HfZrCl₈ (#3) by DFT-PBEsol (remark: doubtful: it includes the strain energy of another functional's geometry) => mixing energy relative to HfCl₄ and ZrCl₄ in the P2/c structure -0.085 meV atom⁻¹